Calculated properties

crystal; symmetry; system; theory; remark; result
trigonal Mo3SnS5Se3; P3m1; neutral S-site vacancy (site 4 of 5), 36-atom host supercell; LDA; doubtful: the cells may differ in a second way, such as a distortion that only some of them made, so their differences needn't come from the stated change; calculated gap between filled and empty levels 0.048 eV
monoclinic Na2MnGeO4; Pc; substitutional Cu impurity at the Mn site, 1 of 4 replaced; DD-r2SCANH; -; "calculated gap between filled and empty levels 4.559 eV; net spin moment of the cell 16 μB; largest spin moment on one atom 4.293 μB"
D4 silver antimony telluride; -; -; optB86b-vdW; -; calculated gap between filled and empty levels 0.000 eV
rhombohedral IGZO; R3m; substitutional Mn impurity at the In site, 1 of 7 replaced; HSE06; -; "calculated gap between filled and empty levels 2.391 eV; net spin moment of the cell 4 μB; largest spin moment on one atom 3.616 μB"
laitakarite (Bi4Se3); R-3m; substitutional Rh impurity at the Bi site (6-fold site), 1 of 16 replaced; HSE06+D3(BJ); -; calculated gap between filled and empty levels 0.065 eV
wurtzite indium(III) antimonide; -; substitutional Te impurity at the In site, 25% Te doping; PBEsol; -; calculated gap between filled and empty levels 0.000 eV
triclinic SnSiTe3; P-1; substitutional In impurity at the Sn site, 1 of 6 replaced; PBEsol; -; calculated gap between filled and empty levels 0.000 eV
In5GaN6; P2; -; SG4; -; calculated gap between filled and empty levels 0.026 eV
Ga6AlAs4Sb3; Cm; neutral Ga vacancy (site 6 of 6), 42-atom cell; HSE06; -; calculated gap between filled and empty levels 0.000 eV
CdI2-type tin(IV) selenide; -; substitutional Ge impurity at the Se site, 1 of 18 replaced; HSE06; -; calculated gap between filled and empty levels 0.000 eV
pyrite-type PbO2; Pa-3; Ge substituting for Pb, 12.5% Ge; r2SCAN+rVV10+SOC; -; calculated gap between filled and empty levels 0.063 eV
cubic Ag4InBi; F-43m; substitutional Sn impurity at the In site, 1 of 4 replaced; r2SCAN; -; calculated gap between filled and empty levels 0.000 eV
orthorhombic Hg3Zn3Se2Te4; Pmm2; substitutional Au impurity at the Hg site (site 2 of 3), 1 of 6 replaced; vdW-DF3-opt1; -; calculated gap between filled and empty levels 0.000 eV
rhombohedral In6GaP3As4; R3m; substitutional Te impurity at the As site (site 4 of 4), 1 of 16 replaced; LDA; -; calculated gap between filled and empty levels 0.000 eV
SnGe3S2Se2; R3m; neutral Sn-on-Ge antisite (site 3 of 3), 32-atom cell; LDA; -; calculated gap between filled and empty levels 0.131 eV
orthorhombic cadmium diphosphide; -; substitutional Ni impurity at the P site (site 2 of 2), 1 of 16 replaced; PBEsol+U; -; calculated gap between filled and empty levels 0.500 eV
chalcopyrite magnesium silicon phosphide; -; substitutional Mo impurity at the Mg site, 1 of 16 replaced; SOGGA; -; calculated gap between filled and empty levels 0.287 eV
rhombohedral RbAu3Si; R3; -; LDA; -; calculated gap between filled and empty levels 0.026 eV
CdHg2S3; Cc; P substituting for S (site 3 of 3), 1 in 18; vdW-DF-cx; -; calculated gap between filled and empty levels 0.000 eV
triclinic NaBH3; P-1; neutral H-site vacancy (site 3 of 3), 60-atom host supercell; PBEsol; -; calculated gap between filled and empty levels 1.276 eV
monoclinic ordered Sn0.3125Ge0.25Si0.4375; Pm; neutral Ge-site vacancy (site 3 of 4), 32-atom host supercell; LDA; -; calculated gap between filled and empty levels 0.000 eV
monoclinic Ta2Nb4As3P3; C2; -; r2SCAN0; -; calculated gap between filled and empty levels 0.142 eV
monoclinic ordered Cd0.625Hg0.375Te; Cm; substitutional Al impurity at the Hg site (site 3 of 3), 1 of 9 replaced; HSE06; -; calculated gap between filled and empty levels 0.000 eV
orthorhombic Y2BiSbO8; Cmmm; -; HSE06; -; calculated gap between filled and empty levels 1.903 eV